{"formula": "Ti4GaC2As", "sg": "P-6m2", "xc": "SevenNet-0 (machine-learned potential)", "lowest optical phonon at the zone centre (negative if imaginary) [cm⁻¹]": 83.43}
{"formula": "Zr2TiNb3N6", "sg": "P3m1", "case": "B substituting for N (site 3 of 6), 1 in 24", "xc": "PBEsol", "density of states within about 0.4 eV of the Fermi level [states/eV per atom]": 0.379}
{"formula": "RbNaHg₂Br₆ (rubidium sodium mercury bromide)", "sg": "R3̄", "case": "(112̄0) face, 7.1 Å slab", "xc": "vdW-DF2", "remark": "doubtful: the cells may differ in a second way, such as a distortion that only some of them made, so their differences needn't come from the stated change", "electron affinity [eV]": 4.52}
{"formula": "intermetallic TaNbW₄", "sg": "P3̄m1", "xc": "HSE06", "density of states within about 0.4 eV of the Fermi level [states/eV per atom]": 0.423}